Calculated properties

HSE06 predicts that the (100) facet of tetragonal LaPdAuGe2 (space group P4/nmm) (film thickness 8.8 Å) (remark: doubtful: it includes the strain energy of another functional's geometry) has a surface energy of 1.14 J/m².
HSE06 gives the (001) surface of YGeBi (space group Cmcm) (12.4 Å film) a work function of 3.73 eV.
HSE06 predicts that mercury incorporated on the silver sublattice (Hg_Ag) in chalcopyrite AgGaS2 (space group I-42d) (on 1 of 8 sublattice sites) has a calculated widest gap near the Fermi level of 1.698 eV and a calculated gap between filled and empty levels of 0.000 eV. Experimentally, undoped AgGaS2 (chalcopyrite, I-42d) has a band gap of 2.75 eV.
HSE06 gives the (110) facet of tetragonal Ta8Co (space group I4/mmm) (film thickness 6.8 Å) a work function of 5.01 eV.
r2SCAN+D3(BJ) gives phosphorus incorporated on the selenium sublattice (P_Se) (next to 3 Zr) in monoclinic HfZrS2Se2 (space group P2/m) (on 1 of 8 sublattice sites) a lattice constant a of 6.408 Å, a lattice constant b of 3.701 Å, a lattice constant c of 11.95 Å, a mean distance from the doped site to its 3 nearest neighbours of 2.561 Å and a change in volume per atom of -1.893 %.
r2SCAN+D3(BJ) predicts that the (100) facet of tetragonal VPdAu (space group I4mm) (film thickness 11.0 Å) has a density of states within about 0.2 eV of the Fermi level of 0.899 states/eV per atom.
LDA predicts that the (10-11) surface of YMn6Ge6 (space group P6/mmm) (7.7 Å film) has a density of states within about 0.2 eV of the Fermi level of 0.900 states/eV per atom, a spin polarisation near the Fermi level of -26.81 % and a largest spin moment on one atom of 3.871 μB.
HISS+SOC gives the (100) facet of tetragonal ScZrTaO6 (space group P42nm) (film thickness 7.2 Å) an ionization potential of 9.43 eV.
r2SCAN+rVV10 predicts that manganese incorporated on the niobium sublattice (Mn_Nb) in tetragonal Zr2NbSi2 (space group P4/mbm) (on 1 of 6 sublattice sites) has a density of states within about 0.4 eV of the Fermi level of 0.470 states/eV per atom, a spin polarisation near the Fermi level of -3.19 %, a net spin moment of the cell of 3.379 μB and a largest spin moment on one atom of 3.890 μB.
BEEF-vdW gives Ca3FeN3 (space group P63/m) a density of states within about 0.4 eV of the Fermi level of 0.310 states/eV per atom and a largest spin moment on one atom of 1.825 μB.
OFR2 gives monoclinic Ga4BNP4 (space group Cm) (remark: doubtful: it includes the strain energy of another functional's geometry) a formation energy of -0.34 eV per atom.
r2SCAN predicts that orthorhombic NiPtAl (space group Pnma) has a density of states within about 0.4 eV of the Fermi level of 0.547 states/eV per atom.